Simulation summary

## monoclinic CsFeInF₆ (C2, monoclinic)
r²SCAN+U results
electric field gradient V_zz at In: 3.14 ×10²¹ V/m²
(V_xx − V_yy)/V_zz at the In site: 0.08
size of the In NMR quadrupolar coupling C_Q: 58.7 MHz
highest NQR transition frequency for In: 9.78 MHz

## Mg2Pd9Zn (P4/mmm)
r2SCAN results
electric field gradient V_zz at Mg: 0.02 ×10²¹ V/m²
electric field gradient V_zz at Zn: -0.17 ×10²¹ V/m²
(V_xx − V_yy)/V_zz at the Zn site: 0.00
size of the Zn NMR quadrupolar coupling C_Q: 0.515 MHz
highest NQR transition frequency for Zn: 0.154 MHz

## triclinic C₁₇H₈AgF₃N₂O₃S (P-1, triclinic)
r²SCAN+rVV10 results
electric field gradient V_zz at Ag: -14.4 ×10²¹ V/m²
(V_xx − V_yy)/V_zz at the Ag site: 0.42
electric field gradient V_zz at S: 2.56 ×10²¹ V/m²
(V_xx − V_yy)/V_zz at the S site: 0.39
size of the S NMR quadrupolar coupling C_Q: 4.29 MHz
highest NQR transition frequency for S: 2.20 MHz

## trigonal AgZnInF₆ (P-31c, trigonal)
r2SCAN results
electric field gradient V_zz at In: 5.34 ×10²¹ V/m²
(V_xx − V_yy)/V_zz at the In site: 0.00
size of the In NMR quadrupolar coupling C_Q: 99.7 MHz
highest NQR transition frequency for In: 16.6 MHz
electric field gradient V_zz at F: -7.40 ×10²¹ V/m²
(V_xx − V_yy)/V_zz at the F site: 0.55